Calculated properties

CrK2S3 (C2/c, No. 15); r²SCAN+rVV10; μ_Cr 1.96 Bohr magnetons
Ir3RhBa2Sb4 (P-4m2, No. 115); DFT (r2SCAN); μ_Rh 0.37 Bohr magnetons
Sn2MnBiSe5 (Cmc2_1, No. 36); r²SCAN+rVV10; μ_Mn 3.90 Bohr magnetons
VGd4O4Se4 (C2/m, No. 12); DFT (r2SCAN); μ_V 0.77 Bohr magnetons
SnCo4Sc5 (P4/mmm, No. 123); DFT (r2SCAN); μ_Sn 0.05 Bohr magnetons
Mn6Mg4RbO15 (Im-3m, No. 229); r²SCAN+U; μ_Mn 3.09 Bohr magnetons
V2Co2MgO8 (Pm, No. 6); r²SCAN+U; μ_Co 2.59 Bohr magnetons
Ti2HfTe4 (C2/m, No. 12); r²SCAN+rVV10; μ_Hf -0.10 Bohr magnetons; μ_Ti 0.81 Bohr magnetons